First-principles data

Calculations on a neutral Rb-on-K antisite in RbKCd2As2 [P4mm] (24-atom cell) with DFT-HSE06 yield a calculated width of the largest electronic gap close to EF of 0.811 eV and a calculated E_LUMO − E_HOMO of 0.811 eV. With r2SCAN+rVV10, we obtain for the (110) Ag2HgGeSe2Te2 surface [Fmm2] (film 12.3 angstroms in thickness) (remark: doubtful: the cells may differ in a second way, such as a distortion that only some of them made, so their differences needn't come from the stated change) a VBM depth below vacuum of 5.72 eV. With HSE12s, we obtain for the Ta-Nb-Au compound TaNbAu4 [Cmmm] a calculated band gap of 0.00 eV. With DFT-PBEsol, we obtain for the Ca-Pd-Zn compound CaPd2Zn2 [I4/mmm] an electronic density of states near the Fermi level (within about 0.4 eV) of 0.335 states/eV per atom.